Computed values

## α-quartz SiO2 (P3221), Ga on Si's site, net spin 1 μB at charge 0 and 0 μB at charge -1
DD-r²SCAN results
remark: such values missed their lab check
reorganization energy in charge state 0, from the optimized geometry of charge state -1: 1.61 eV
S (q = 0, from the q = -1 geometry): 39
effective vibrational quantum ħΩ at charge 0 along the generalized coordinate Q between charge states 0 and -1: 35 meV
reorganization energy in charge state -1, from the optimized geometry of charge state 0: 1.87 eV
S (q = -1, from the q = 0 geometry): 36
effective vibrational quantum ħΩ at charge -1 along the generalized coordinate Q between charge states 0 and -1: 46 meV